Computed values

AgPb3 in Pm-3m
functional: GGA-PBE
remark: doubtful: the cell and its end members may not have kept one structure
enthalpy of mixing ΔH_mix with respect to pure Fm-3m lead and Fm-3m silver: 84.41 meV/atom

AgPb in P4/mmm
functional: PET-OMAD-S (machine-learned potential)
remark: doubtful: the cell and its end members may not have kept one structure
enthalpy of mixing ΔH_mix with respect to pure Fm-3m lead and Fm-3m silver: 118.2 meV/atom